* CoNiAgCu in Pmm2, #25: rMS-RPBEl calculated energy band gap 0.0 eV
* Li₃TaSe₄ in I4̄2m, #121: DFT-LDA (remark: without LO-TO splitting) highest-frequency Γ mode without LO–TO splitting 342 cm^-1
* sodium metaniobate in P4mm, #99, applied [001]–[110] shear of +1.8%: DFT (r2SCAN) average electron effective mass 0.49 mₑ
* PbNS₃ in R3̄, #148: r2SCAN+rVV10 crystallographic density D_x 5.171 g cm⁻³, average nearest-neighbour interatomic distance 1.945 Å, lattice parameter along the a axis 6.161 Å, c lattice constant 18.60 Å, average distance from the Pb site to its 6 nearest neighbors 3.063 Å
* ordered PbSn₃Se₃.₅S₀.₅ in Cm, #8, +2% (010) biaxial strain, out-of-plane dimension fixed: rev-vdW-DF2 average electron effective mass 0.23 mₑ
* Au2CuIn in Pmmn: DFT (r2SCAN) formation enthalpy -0.1 eV per atom
* Ca₄RuO₆ in R3̄c, #167, -2.4% strain along the [0001] axis, no transverse cell relaxation: DFT (r2SCAN) maximum atom-resolved spin moment 1.480 μ_B, E(ε) − E(0) 7.082 meV atom⁻¹, uniaxial stress (+ tensile, − compressive) -7.237 GPa
* Na2TiFCl4 in P4/mmm: DFT-LDA net spin moment 0.1 μB/atom
* Ta₄W₅ in P3̄m1, #164: DFT (PBEsol) lowest zone-center optical phonon frequency (negative if imaginary) 105.4 cm^-1
* C₉H₁₄F₆N₂O₄ in P2₁, #4: rVV10 crystallographic density D_x 1.682 g cm⁻³, average nearest-neighbour interatomic distance 1.178 Å, lattice parameter along the a axis 6.334 Å, unit-cell edge length b 15.14 Å, c lattice constant 6.775 Å, interaxial angle β in the conventional cell 93.77 degrees
* ZrTaSnS6 in Cm, -0.5% biaxial strain in the (001) plane: rev-vdW-DF2 average DOS within approximately ±0.2 eV of the Fermi level 0.247 states/eV per atom, E(ε) − E(0) 0.340 meV atom⁻¹, average of the two in-plane principal stresses (tension taken as positive) -0.419 GPa
* Nb₅Mo₄ in P3̄m1, #164: r2SCAN+SOC average DOS within approximately ±0.2 eV of the Fermi level 0.623 states/eV per atom
* AuPd₂In₂ in I4mm, #107: PET-OMat-S (machine-learned potential) elastic stiffness constant C44 31.28 GPa, Poisson's ratio (Voigt–Reuss–Hill average) 0.407
* LuYMg₆ in P4/mmm, #123, using the LuYIn₆ cell parameters: DFT-LDA (remark: doubtful) average DOS within approximately ±0.2 eV of the Fermi level 0.887 states/eV per atom
* ordered Ta₀.₅Nb₀.₅N in P3̄m1, #164, +1.5% biaxial strain parallel to (112̄0): hybrid DFT (HSE06) average DOS within approximately ±0.2 eV of the Fermi level 0.161 states/eV per atom
* WIr2Co in Amm2: DFT (r2SCAN) crystallographic density D_x 19.00 g cm⁻³, average nearest-neighbour interatomic distance 2.636 Å, lattice parameter along the a axis 4.312 Å, unit-cell edge length b 5.432 Å, c lattice constant 9.361 Å, average distance from the W site to its 12 nearest neighbors 2.688 Å